First-principles data

At the rev-vdW-DF2 level, F incorporated interstitially just under the mixed Co–Si termination of CoSi(100) (1.3 F atoms/nm², lowest-energy site within 2.15 Å below the surface) (remark: this method missed its lab check on pure metals; the clean slab may be magnetic) shows an E_abs of F (gas ref. HF − 0.5 H2, exothermic negative) of 3.78 eV.

At the r²SCAN+rVV10 on rescaled rev-vdW-DF2 geometries level, S incorporated interstitially just under the mixed Al–Ru termination of RuAl(110) (1.3 S/nm², most stable site at a depth of 2.15–4.3 Å) (remark: the same calculation in rev-vdW-DF2 missed its lab check on pure metals; the slab may have a lower magnetic state; metastable, as a structure with a displaced host atom lies lower) shows an absorption energy (S referenced to gas-phase H2S − H2, negative = exothermic) of 2.45 eV and a relative energy (on-surface sulfur taken as zero) of 4.73 eV.

According to r²SCAN+rVV10 on rescaled rev-vdW-DF2 geometries, subsurface interstitial O under the TiN(100) surface (1.4 O atoms/nm², most stable site 2.15 to 4.3 Å deep) (remark: the same calculation in rev-vdW-DF2 missed its lab check on pure metals) has an absorption energy (O referenced to gas-phase H2O − H2, negative = exothermic) of 3.99 eV and a relative energy (on-surface oxygen taken as zero) of 4.74 eV.

According to rev-vdW-DF2, subsurface N_i in Ti(0001) (1.9 N/nm², most stable site at a depth of 2.15–4.3 Å) (remark: this method missed its lab check on pure metals; magnetic, but relaxed without spin) has a reaction energy ΔE for NH3(g) → absorbed N + 3/2 H2(g) (ΔE < 0 exothermic) of -3.29 eV and a relative energy (on-surface nitrogen taken as zero) of -1.03 eV.

According to RPBE on rescaled rev-vdW-DF2 geometries, silicon interstitial in the subsurface region of Al3Ti(110) (Al-terminated) (1.4 Si/nm², most stable site at a depth of 2.15–5 Å) (remark: the same calculation in rev-vdW-DF2 missed its lab check on pure metals; metastable, as a structure with a displaced host atom lies over 1 eV lower) has an absorption energy (Si taken from solid Si, negative if exothermic) of 1.37 eV.

According to BEEF-vdW on rescaled rev-vdW-DF2 geometries, subsurface interstitial F under the stepped Ir(211) surface (1.4 F atoms/nm², most stable site 2.15 to 4.3 Å deep) (remark: the same calculation in rev-vdW-DF2 missed its lab check on pure metals; metastable, as a structure with a displaced host atom lies over 1 eV lower) has an E_abs of F (gas ref. HF − 0.5 H2, exothermic negative) of 6.51 eV and a relative energy (on-surface fluorine taken as zero) of 6.87 eV.

At the RPBE on rescaled rev-vdW-DF2 geometries level, subsurface P_i in Ru(10-10) (1.4 P/nm², most stable site at a depth of 2.15–4.3 Å) (remark: the same calculation in rev-vdW-DF2 missed its lab check on pure metals; metastable, as a structure with a displaced host atom lies over 1 eV lower) shows a reaction energy ΔE for PH3(g) → absorbed P + 3/2 H2(g) (ΔE < 0 exothermic) of 3.03 eV and a relative energy (on-surface phosphorus taken as zero) of 5.21 eV.

According to r²SCAN+rVV10 on rescaled rev-vdW-DF2 geometries, subsurface interstitial B beneath the ferromagnetic Ni(100) surface (1.8 B/nm², most stable site at a depth of 2.15–4.3 Å) (remark: the same calculation in rev-vdW-DF2 missed its lab check on pure metals) has a reaction energy ΔE for BH3(g) → absorbed B + 3/2 H2(g) (ΔE < 0 exothermic) of -0.60 eV and a relative energy (on-surface boron taken as zero) of 1.14 eV.

According to r²SCAN+rVV10 on rescaled rev-vdW-DF2 geometries, chlorine interstitial in the subsurface region of ScSi(010) (Sc-terminated) (c shortest, b longest, 1.7 Cl atoms per nm², ground-state site at depth from 2.15 to 4.3 Å) (remark: the same calculation in rev-vdW-DF2 missed its lab check on pure metals; metastable, as a structure with a displaced host atom lies over 1 eV lower) has an E_abs of Cl (gas ref. HCl − 0.5 H2, exothermic negative) of 1.88 eV and a relative energy (on-surface chlorine taken as zero) of 4.48 eV.

At the RPBE on rescaled rev-vdW-DF2 geometries level, subsurface interstitial B under the Si-terminated ZrSi2(021) surface (axes c < a < b, 1.6 B atoms/nm², most stable site up to 2.58 Å deep) (remark: the same calculation in rev-vdW-DF2 missed its lab check on pure metals; metastable, as a structure with a displaced host atom lies lower) shows a reaction energy ΔE for BH3(g) → absorbed B + 3/2 H2(g) (ΔE < 0 exothermic) of 0.35 eV and a relative energy (on-surface boron taken as zero) of 0.88 eV.

According to rev-vdW-DF2, B occupying an interstitial site under the Si-terminated (011) surface of MnP-structure RhSi (b<a<c axes, B at 1.3 atoms per nm², lowest-energy site in the 2.15–4.3 Å depth range) (remark: this method missed its lab check on pure metals) has a reaction energy ΔE for BH3(g) → absorbed B + 3/2 H2(g) (ΔE < 0 exothermic) of 0.15 eV and a relative energy (on-surface boron taken as zero) of 0.23 eV.

At the r²SCAN+rVV10 on rescaled rev-vdW-DF2 geometries level, subsurface interstitial P under the Mo(110) surface (1.8 P atoms/nm², most stable site 2.15 to 4.3 Å deep) (remark: the same calculation in rev-vdW-DF2 missed its lab check on pure metals; in this small cell a structure with slid planes lies lower) shows a reaction energy ΔE for PH3(g) → absorbed P + 3/2 H2(g) (ΔE < 0 exothermic) of 4.12 eV and a relative energy (on-surface phosphorus taken as zero) of 6.66 eV.

According to r²SCAN+rVV10 on rescaled rev-vdW-DF2 geometries, N at a subsurface interstitial site of the Si-terminated C49-TiSi2(021) surface (axes a < c < b, 1.2 N atoms/nm², most stable site 2.37 to 4.73 Å deep) (remark: the same calculation in rev-vdW-DF2 missed its lab check on pure metals; the real surface would probably be partly covered by its own adatoms) has a reaction energy ΔE for NH3(g) → absorbed N + 3/2 H2(g) (ΔE < 0 exothermic) of 1.83 eV and a relative energy (on-surface nitrogen taken as zero) of 2.21 eV.